DFT results

With ωB97M-V/SMD//B3LYP-D4 with no outer waters and a literature proton hydration energy, we obtain for the aqueous half-reaction [Cu(OH)(H2O)5]⁺ + e⁻ ⇌ [Cu(OH)(H2O)] + 4 H2O (remark: this method missed its lab check; the method's mean absolute error on like measurements is 0.49 V) a standard reduction potential vs SHE of 0.60 V.

Calculations on the reaction Mo(MeCp)(CO)2(NO) → C8H6MoNO3* + H* (by C-H scission; Mo(MeCp)(CO)2(NO) = dicarbonyl(methylcyclopentadienyl)(nitrosyl)molybdenum) on Cu2O(100) with 5.6 bridging OH per nm² (a model of copper's native oxide) (1.43 nm² cell) with r2SCAN+rVV10 yield a H-O distance at the transition state (a bond that the reaction forms) of 1.06 Å, a C-Cu distance at the transition state (a bond that the reaction forms) of 1.92 Å, a C-H distance at the transition state (a bond that the reaction breaks) of 1.64 Å and a lower bound on the transition state's imaginary frequency of 30 cm-1.

With scalar-relativistic r2SCAN, we obtain for an isolated pair of neutral He and Mg atoms (lowest electronic state found, relative to the separate atoms) (remark: not checked against measurements) an interaction energy (3.25 Å apart) of 0.059 eV.

With detailed balance with unit sticking on optB88-vdW//rev-vdW-DF2, we obtain for cyclo[CH(CH2CH3)CH2CH2CH2CH2] adsorbed on Co/Si-terminated CoSi2(110) (remark: the same calculation in rev-vdW-DF2 missed its lab check on binding energies) a log10 of the desorption rate constant in s⁻¹ (200 °C) of 8.9, a log10 of the desorption rate constant in s⁻¹ (300 °C) of 10.3 and a log10 of the desorption rate constant in s⁻¹ (400 °C) of 11.3.

Calculations on SiH4 adsorbed on aminated monoclinic HfO2(001), with 3.8 bridging NH2 and 3.8 bridging OH per nm² (coverage 0.95 per nm², intact) with r2SCAN+rVV10 (remark: the surface is metastable, as it has a lower form) yield a net Bader charge on the adsorbate of 0.01 e and a vacuum level shift on adsorption of -0.05 eV.

Calculations on W on Ga's site in beta-Ga2O3 (C2/m) (on the Ga site with 6 O neighbours at a mean 2.00 Å, net spin 0 μB at charge +3 and 1 μB at charge +2) with DD-r2SCAN (remark: such values missed their lab check) yield a vertical emission energy if radiative (electron capture at charge +3) of 1.84 eV and a vertical photoionization energy (electron release from charge +2) of 4.24 eV.

With r²SCAN, we obtain for an extra Ca atom in hydrogenated amorphous silicon nitride (SiN:H) with 20% H (charge 0, mean over cells) (remark: the glass is a bond-switching model) a Bader charge of Ca (at the transition state of migration) of 1.59 e, a net spin moment (at the transition state of migration) of 0 μB, a distance from Ca to its nearest atom (at the transition state of migration) of 2.12 Å and a strain energy of the glass (at the transition state of migration) of 6.23 eV.

With scalar-relativistic ωB97M-V, we obtain for a neutral Ar atom interacting with a neutral Lu atom in vacuum (state: lowest found, energy reference: free atoms) (remark: not checked against measurements) an interaction energy (0.7 Å apart) of 555.1 eV, an interaction energy (0.8 Å apart) of 342.4 eV, an interaction energy (0.9 Å apart) of 215.6 eV, an interaction energy (1 Å apart) of 139.9 eV, an interaction energy (1.1 Å apart) of 93.72 eV and an interaction energy (1.2 Å apart) of 63.87 eV.

With RPBE//rev-vdW-DF2, we obtain for the loss of one H atom from adsorbed CH₃CH₂CH₃ to the N/Ti-terminated TiN(100) surface, leaving CH₃CH₂CH₂* and H* an energy of the transition state relative to the gas-phase reactant of 2.00 eV.

Calculations on an In atom (bonded to 6 O at 2.15 to 2.25 Å) in low-density a-InGaZnO₄ model with ρ = 5.53 g·cm⁻³ (quenched, defect-free, sample ID 2) with r2SCAN with semicore states (remark: such values missed their lab check, which had only other elements; a learned potential made the glass; the sign means little, as η is near 1) yield a quadrupole coupling C_Q of ¹¹⁵In of 137 MHz.

With HSE06-D3(BJ)//r2SCAN+rVV10, we obtain for the reaction Cr* + WF6(g) → [1 W in Cr's place, with 3 F adsorbed]* + CrF3(g) at a top Cr atom (originally bonded to 5 O) on clean Cr₂O₃(011̄2) (A = 1.32 nm² per surface cell) (remark: not checked against measurements) a reaction energy of the conversion of -0.07 eV.

With r2SCAN-D4//ωB97X-D3(BJ), we obtain for dissociative electron ionisation of an isolated LaCl₃(OH₂) molecule giving neutral LaCl₂(OH₂), Cl⁺ and 2 outgoing electrons (remark: not checked against measurements) a thermochemical threshold energy at 0 K of 18.48 eV.